Compound & Symmetry & System & Theory & Remark & Summed spin population Σρ(Si) [electrons] & Summed spin population Σρ(Ta) [electrons] \\
\hline
diamond cubic Si & Fd-3m, no. 227 & tantalum interstitial defect, net charge +2, spin state S = 3/2, defect symmetry ~Td & PBEsol on HSE06 geometries & sensitive to the k-mesh & 2.50 & 0.50 \\